Simulation summary

When C_O with added H near the a-HfO2/a-InGaZn4O7 interface (a-InGaZn4O7 side of interface 1, d = 3.7 Å) is calculated with r2SCAN (remark: one site in one model; shallow levels aren't counted; the passivant doesn't stay bonded at the defect; includes a wider rearrangement of the stack), the q for E_VBM ≤ EF ≤ E_CBM in a-InGaZn4O7 is 5 e.
When a surface W atom (bonded to 10 W, and to Si of the adsorbate; level with the adsorbate-free surface's top heavy atom) beside intact adsorbed SiH2Cl2 on clean (110) surface of tungsten (surface coverage 0.88 nm⁻²) is calculated with r2SCAN+rVV10 (remark: at best metastable, as a reacted form is lower), the shortest W-W bond distance is 2.69 Å, the longest W–W bond length is 3.16 Å and the bond length between surface W and adsorbate Si is 3.06 Å.
We ran PBEsol on r2SCAN geometries on Ge impurity in orthorhombic ZrSi2 (space group Cmcm) (rich limits from the elemental reference phases or the onset of spontaneous vacancy formation, neglecting secondary compound phases) (remark: the same calculation in r2SCAN missed its lab check) and found that its equilibrium Ea for Si-vacancy-assisted diffusion from the ground-state site, Zr-rich is 1.12 eV and its activation energy for Si-vacancy-mediated diffusion at equilibrium under Si-rich conditions, referenced to the most stable site is 2.26 eV.
When a Si dangling bond (backed by two Si and one O) near the interface of HfSiO4 on Si(001) (0.6 Å into the Si from interface 2, the lower (001) face of Si against HfSiO4, total charge 0, reaction: Si-Cl + H2O → Si-OH + HCl) is calculated with HISS (remark: one path at one site in one model; more than one step, with one saddle converged; not checked against measurements), the barrier height for the reverse reaction is 0.18 eV.
We ran optB88-vdW//rev-vdW-DF2 on CHOH(ads) on CH2CHCHCH2-precovered Mo(110) with a CH2CHCHCH2 areal density of 1.8 × 10^14 cm⁻² (slab area 1.12 × 10⁻¹⁴ cm² per cell) (remark: the same calculation in rev-vdW-DF2 missed its lab check on clean surfaces; an adsorbed state may be short-lived; the layer has a lower arrangement that the search missed) and found that its ΔΔE_ads vs. clean surface (positive = weaker binding) is 0.10 eV.
When a single Ga_ad on Si(111) with all top-layer Si atoms singly F-terminated is calculated with transition-state theory on rev-vdW-DF2 with r2SCAN+rVV10's prefactor (remark: the same calculation in r2SCAN+rVV10 missed its lab check on barriers; an idealized termination), the rate constant k_hop(25 °C) per path, easiest direction is 3.4e+10 s⁻¹.
We ran r2SCAN on the P-C pair (P_C–C_i) in 4H-SiC (cubic-like C lattice site (k), N↑ − N↓ = 1 at charge +2 and 0 at charge +1 (moments in μB), local-minimum but not lowest-energy structure at charge +1) (remark: the pair isn't bound at some charges; such barriers missed their lab check, and real ones can be far lower) and found that its classical barrier for hole capture at charge state +1 (configuration-coordinate diagram) is 0.03 eV and its Eb (Marcus), hole capture, q = +1 is 0.06 eV.
When wurtzite Al0.75Sc0.25N with 4.17% Mg and 4.17% Hf on the cation sublattice (zero stress, one Al32Sc12Hf2Mg2N48 SQS supercell, coherent switching path through the planar layered-hexagonal structure) is calculated with PBEsol (remark: the same calculation in r2SCAN+rVV10 missed its lab check; real films switch at far lower fields), the Ec,int from the path's maximum slope, forward direction is 9.6 MV/cm and the Ec,int from the path's maximum slope, backward direction is 8.6 MV/cm.
When Ca substituting for Zr (Ca_Zr) in monoclinic ZrO2 (space group P21/c) (spin-1/2 center with charge -1 and roughly C1 symmetry) is calculated with PBEsol on HSE06 geometries (remark: this charge is never the stable one), the total spin population on the Ca atoms is 0.00 electrons, the total spin population on the O atoms is 1.05 electrons and the total spin population on the Zr atoms is -0.04 electrons.
When Re migration by the interstitial mechanism in NbN (space group P-6m2) is calculated with PBEsol on r2SCAN geometries (remark: not checked against measurements), the migration barrier within the (001) plane is 1.59 eV, the activation energy for migration in three dimensions is 2.07 eV and the highest saddle-point energy along the Re diffusion path relative to bulk Re is 13.97 eV.
When the reaction SiH(NMe2)3 → SiH(NMe2)2* + NMe2* (dissociative adsorption) on bare alpha-quartz SiO2 (0001) with bridging-oxygen (siloxane) termination (simulation box cross-sectional area: 1.44 nm2) is calculated with r2SCAN+rVV10, the outward dipole moment of the cell at the transition state relative to the unreacted surface is 0.58 e Å.
We ran ωB97M-V/SMD//B3LYP-D4 on HCl-mediated Hf–O bond scission in the HfO2 model cluster Hf(OH)F2-OHf(OH)3 in water (with 3 extra waters treated explicitly, 1 mol L⁻¹ preassembled etchant, metal first coordinates the incoming group) (remark: this method missed its lab check; includes the metal's uptake of water; the metal may hold too few waters; forms with a further bridge, which can be much lower, were left out) and found that its Gibbs free energy of the reactant complex relative to the separated reactants at 25 °C is -126.4 kJ mol⁻¹, its Gibbs free energy change at 25 °C from the separated reactants to transition state 1 (Hf-Cl bond-forming step) is -110.4 kJ mol⁻¹, its Gibbs free energy change from the separated reactants to the bond-intact intermediate bearing a new non-water ligand on the metal center at 25 °C is -163.4 kJ mol⁻¹, its Gibbs energy at 25 °C of the second transition state, where the hafnium–oxygen bond breaks, referenced to infinitely separated reactants is -95.6 kJ mol⁻¹ and its Gibbs free energy of the product complex relative to the separated reactants at 25 °C is -112.7 kJ mol⁻¹.